TlRe3S4Cl2 in P-1 by r2SCAN+rVV10 => mean net atomic charge of Tl from Bader analysis 0.77 e, mean net atomic charge of Re from Bader analysis 1.02 e, mean net atomic charge of S from Bader analysis -0.67 e, mean net atomic charge of Cl from Bader analysis -0.59 e
K₂La₆OsI₁₂ in No. 14 by r2SCAN+rVV10 => mean net atomic charge of K from Bader analysis 0.87 e, mean net atomic charge of La from Bader analysis 1.58 e, mean net atomic charge of Os from Bader analysis -2.57 e, mean net atomic charge of I from Bader analysis -0.72 e
HfTi2Sn in P4/mmm by r2SCAN => mean net atomic charge of Hf from Bader analysis 0.38 e, mean net atomic charge of Ti from Bader analysis 0.62 e, mean net atomic charge of Sn from Bader analysis -1.62 e
fct CoPt by r2SCAN => mean net atomic charge of Co from Bader analysis 0.58 e, mean net atomic charge of Pt from Bader analysis -0.58 e
BaCa₅Mg₆ in No. 65 by r2SCAN => mean net atomic charge of Ba from Bader analysis 0.81 e, mean net atomic charge of Ca from Bader analysis 1.20 e, mean net atomic charge of Mg from Bader analysis -1.13 e
ScHf₂CuAu₂Zn₃ in No. 38 by r2SCAN => mean net atomic charge of Sc from Bader analysis 1.64 e, mean net atomic charge of Hf from Bader analysis 1.73 e, mean net atomic charge of Cu from Bader analysis -0.80 e, mean net atomic charge of Au from Bader analysis -1.87 e, mean net atomic charge of Zn from Bader analysis -0.18 e
Ag₂PuCl₆ in No. 136 by r2SCAN+U => mean net atomic charge of Ag from Bader analysis 0.69 e, mean net atomic charge of Pu from Bader analysis 2.28 e, mean net atomic charge of Cl from Bader analysis -0.61 e
Tl₂U₃MoO₁₂ in No. 12 by r2SCAN+U => mean net atomic charge of Tl from Bader analysis 0.84 e, mean net atomic charge of U from Bader analysis 3.06 e, mean net atomic charge of Mo from Bader analysis 2.47 e, mean net atomic charge of O from Bader analysis -1.11 e
Y₂MnCuC in No. 123 by r2SCAN => mean net atomic charge of Y from Bader analysis 1.66 e, mean net atomic charge of Mn from Bader analysis 0.22 e, mean net atomic charge of Cu from Bader analysis -1.49 e, mean net atomic charge of C from Bader analysis -2.04 e
La₂Ni₃RhAs₄ in No. 115 by r2SCAN => mean net atomic charge of La from Bader analysis 1.57 e, mean net atomic charge of Ni from Bader analysis -0.10 e, mean net atomic charge of Rh from Bader analysis -0.49 e, mean net atomic charge of As from Bader analysis -0.59 e
C4H6O2S4 in P-1 by r2SCAN+rVV10 => mean net atomic charge of C from Bader analysis 0.34 e, mean net atomic charge of H from Bader analysis 0.08 e, mean net atomic charge of O from Bader analysis -1.18 e, mean net atomic charge of S from Bader analysis 0.12 e
AuInGeSe3 in Cmcm by r2SCAN => mean net atomic charge of Au from Bader analysis -0.06 e, mean net atomic charge of In from Bader analysis 1.24 e, mean net atomic charge of Ge from Bader analysis 0.76 e, mean net atomic charge of Se from Bader analysis -0.65 e
U₂In₃Sn₃ in No. 47 by r2SCAN => mean net atomic charge of U from Bader analysis 1.22 e, mean net atomic charge of In from Bader analysis -0.26 e, mean net atomic charge of Sn from Bader analysis -0.55 e
Fr₂AcAgCl₆ in No. 225 by r2SCAN+rVV10 => mean net atomic charge of Fr from Bader analysis 0.89 e, mean net atomic charge of Ag from Bader analysis 0.64 e, mean net atomic charge of Ac from Bader analysis 2.21 e, mean net atomic charge of Cl from Bader analysis -0.77 e
AgCuP₂O₆ in No. 15 by r2SCAN => mean net atomic charge of Ag from Bader analysis 0.74 e, mean net atomic charge of Cu from Bader analysis 0.77 e, mean net atomic charge of P from Bader analysis 3.86 e, mean net atomic charge of O from Bader analysis -1.54 e
Ni2In-type MnCoSi in P63/mmc by r2SCAN => mean net atomic charge of Mn from Bader analysis 0.65 e, mean net atomic charge of Co from Bader analysis -0.66 e, mean net atomic charge of Si from Bader analysis 0.01 e
Rb2TlInCl6 in P21/c by r2SCAN+rVV10 => mean net atomic charge of Rb from Bader analysis 0.88 e, mean net atomic charge of Tl from Bader analysis 0.75 e, mean net atomic charge of In from Bader analysis 1.74 e, mean net atomic charge of Cl from Bader analysis -0.71 e
Tb2ReC2 in Pnma by r2SCAN => mean net atomic charge of Tb from Bader analysis 1.60 e, mean net atomic charge of Re from Bader analysis 0.11 e, mean net atomic charge of C from Bader analysis -1.66 e
Na₃Y₃NpS₈ in No. 166 by r2SCAN => mean net atomic charge of Na from Bader analysis 0.87 e, mean net atomic charge of Y from Bader analysis 2.04 e, mean net atomic charge of Np from Bader analysis 2.03 e, mean net atomic charge of S from Bader analysis -1.34 e
Pb₂MgPuO₆ in No. 14 by r2SCAN+U => mean net atomic charge of Pb from Bader analysis 1.39 e, mean net atomic charge of Mg from Bader analysis 1.77 e, mean net atomic charge of Pu from Bader analysis 2.63 e, mean net atomic charge of O from Bader analysis -1.20 e
Ba₂Cu₃AgAs₄ in No. 115 by r2SCAN => mean net atomic charge of Ba from Bader analysis 1.30 e, mean net atomic charge of Cu from Bader analysis 0.12 e, mean net atomic charge of Ag from Bader analysis -0.03 e, mean net atomic charge of As from Bader analysis -0.73 e
FeP₄ (iron tetraphosphide) in No. 15 by r2SCAN => mean net atomic charge of Fe from Bader analysis 0.39 e, mean net atomic charge of P from Bader analysis -0.10 e
C8H20Cu3N2O14P4 in P-1 by r2SCAN+rVV10 => mean net atomic charge of N from Bader analysis -1.14 e, mean net atomic charge of H from Bader analysis 0.21 e, mean net atomic charge of Cu from Bader analysis 1.26 e, mean net atomic charge of C from Bader analysis -0.03 e, mean net atomic charge of P from Bader analysis 3.63 e, mean net atomic charge of O from Bader analysis -1.43 e
TiVMn₂As₄ in No. 10 by r2SCAN => mean net atomic charge of Ti from Bader analysis 1.46 e, mean net atomic charge of V from Bader analysis 1.18 e, mean net atomic charge of Mn from Bader analysis 0.88 e, mean net atomic charge of As from Bader analysis -1.10 e